Computed values

Hf2PtSe3Te3, S substituting for Se (site 2 of 3) in a sheet, 1 in 9 by GGA-PBEsol -> calculated widest gap near the Fermi level 0.388 eV, calculated gap between filled and empty levels 0.388 eV
PbBrI in R3̄m, #166 by GW (G0W0 from PBEsol) -> calculated widest gap near the Fermi level 2.863 eV, calculated gap between filled and empty levels 2.863 eV